2H-NbS$_{2}$, under +6.75% shear between [1$\bar{1}$00] and [0001]; PBEsol+DMFT; maximum long-time d-shell magnetic moment in the paramagnetic phase: 0.246 μ_B; maximum short-time (τ = 0) d-shell moment: 1.691 μ_B; mass enhancement m*/m: 1.168
TaRuAl (Imma); PBEsol+DMFT; maximum long-time d-shell magnetic moment in the paramagnetic phase: 0.196 μ_B; maximum short-time (τ = 0) d-shell moment: 1.504 μ_B; mass enhancement m*/m: 1.141
NiAgIn$_{4}$ (P4/mmm), at a pressure of 6 GPa; PBEsol+DMFT; maximum long-time d-shell magnetic moment in the paramagnetic phase: 0.033 μ_B; maximum short-time (τ = 0) d-shell moment: 0.938 μ_B; mass enhancement m*/m: 1.061
CoRh3Fe2Ga2 (Fmmm); PBEsol+DMFT; maximum long-time d-shell magnetic moment in the paramagnetic phase: 2.802 μ_B; maximum short-time (τ = 0) d-shell moment: 2.960 μ_B
CoPd$_{3}$Ni$_{4}$ (P4/mmm); PBEsol+DMFT; maximum long-time d-shell magnetic moment in the paramagnetic phase: 1.502 μ_B; maximum short-time (τ = 0) d-shell moment: 1.858 μ_B; mass enhancement m*/m: 3.062
CaHfTiPt$_{2}$ (I$\bar{4}$m2); PBEsol+DMFT; maximum long-time d-shell magnetic moment in the paramagnetic phase: 0.148 μ_B; maximum short-time (τ = 0) d-shell moment: 1.637 μ_B; mass enhancement m*/m: 1.085
TaMoC2 (R3m); PBEsol+DMFT; maximum long-time d-shell magnetic moment in the paramagnetic phase: 0.026 μ_B; maximum short-time (τ = 0) d-shell moment: 1.711 μ_B; mass enhancement m*/m: 1.032
VP$_{4}$ (C2/c); PBEsol+DMFT; maximum long-time d-shell magnetic moment in the paramagnetic phase: 0.487 μ_B; maximum short-time (τ = 0) d-shell moment: 1.920 μ_B; mass enhancement m*/m: 1.475
Ta2VC2Si (I4mm); PBEsol+DMFT; maximum long-time d-shell magnetic moment in the paramagnetic phase: 0.154 μ_B; maximum short-time (τ = 0) d-shell moment: 1.752 μ_B; mass enhancement m*/m: 1.100
Hf2Nb4CN5 (P3m1); PBEsol+DMFT; maximum long-time d-shell magnetic moment in the paramagnetic phase: 0.115 μ_B; maximum short-time (τ = 0) d-shell moment: 1.640 μ_B; mass enhancement m*/m: 1.087
CuO (P4$_{2}$/mmc), uniaxial ε_[001] = +2.4%, ε$_{⊥}$ = 0; PBEsol+DMFT; maximum long-time d-shell magnetic moment in the paramagnetic phase: 0.838 μ_B; maximum short-time (τ = 0) d-shell moment: 0.939 μ_B
Sr$_{2}$AlFeO$_{6}$ (Fm$\bar{3}$m); PBEsol+DMFT (remark: not the ground state); maximum long-time d-shell magnetic moment in the paramagnetic phase: 2.876 μ_B; maximum short-time (τ = 0) d-shell moment: 3.137 μ_B
Y$_{3}$Ru$_{2}$In (P4/mmm); PBEsol+DMFT; maximum long-time d-shell magnetic moment in the paramagnetic phase: 0.061 μ_B; maximum short-time (τ = 0) d-shell moment: 1.456 μ_B; mass enhancement m*/m: 1.069
BaIrNiAu (R3m), on the lattice of BaIrNiCu; PBEsol+DMFT; maximum long-time d-shell magnetic moment in the paramagnetic phase: 0.123 μ_B; maximum short-time (τ = 0) d-shell moment: 1.006 μ_B; mass enhancement m*/m: 1.226
LaIrCo$_{2}$ (R$\bar{3}$m), in the unit cell of LaFeCo$_{2}$; PBEsol+DMFT; maximum long-time d-shell magnetic moment in the paramagnetic phase: 0.686 μ_B; maximum short-time (τ = 0) d-shell moment: 1.564 μ_B; mass enhancement m*/m: 1.951
half-Heusler ZrCoSb; PBEsol+DMFT; maximum long-time d-shell magnetic moment in the paramagnetic phase: 0.045 μ_B; maximum short-time (τ = 0) d-shell moment: 1.353 μ_B
fluorite-type CoSi2 (Fm-3m), -2% uniaxial strain along [111]; PBEsol+DMFT; maximum long-time d-shell magnetic moment in the paramagnetic phase: 0.045 μ_B; maximum short-time (τ = 0) d-shell moment: 1.269 μ_B; mass enhancement m*/m: 1.104
3R-MoSe2 (R3m), -2% uniaxial strain along [11-20]; PBEsol+DMFT; maximum long-time d-shell magnetic moment in the paramagnetic phase: 0.066 μ_B; maximum short-time (τ = 0) d-shell moment: 1.746 μ_B
TaCrSiC$_{3}$ (P3m1); PBEsol+DMFT; maximum long-time d-shell magnetic moment in the paramagnetic phase: 1.682 μ_B; maximum short-time (τ = 0) d-shell moment: 2.396 μ_B
TiAuAl$_{2}$ (P4/mmm); PBEsol+DMFT; maximum long-time d-shell magnetic moment in the paramagnetic phase: 0.166 μ_B; maximum short-time (τ = 0) d-shell moment: 1.668 μ_B; mass enhancement m*/m: 1.157
Ti4Al3 (P6/mmm); PBEsol+DMFT; maximum long-time d-shell magnetic moment in the paramagnetic phase: 0.139 μ_B; maximum short-time (τ = 0) d-shell moment: 1.655 μ_B; mass enhancement m*/m: 1.190
CrRu (Pm$\bar{3}$m); PBEsol+DMFT; maximum long-time d-shell magnetic moment in the paramagnetic phase: 1.457 μ_B; maximum short-time (τ = 0) d-shell moment: 2.475 μ_B; mass enhancement m*/m: 2.266
NbGe$_{2}$ (Fddd); PBEsol+DMFT; maximum long-time d-shell magnetic moment in the paramagnetic phase: 0.055 μ_B; maximum short-time (τ = 0) d-shell moment: 1.728 μ_B; mass enhancement m*/m: 1.078
Ba3NiO4 (R-3c); PBEsol+DMFT; maximum long-time d-shell magnetic moment in the paramagnetic phase: 1.883 μ_B; maximum short-time (τ = 0) d-shell moment: 1.926 μ_B